Computed values

1. Sn2ZrPtS4Se4, two-dimensional (2D) nanosheet: DFT-LDA (remark: doubtful: it includes the strain energy of another functional's geometry) mixing enthalpy ΔH_mix with respect to SnPtS2Se2 and SnZrS2Se2 in the same 2D structure 35.03 meV per atom